First-principles data

formula & symmetry & theory & cell volume per atom [Å³/atom] \\
\hline
Ta2V2Si4Sb3P & I4mm & BEEF-vdW & 16.8 \\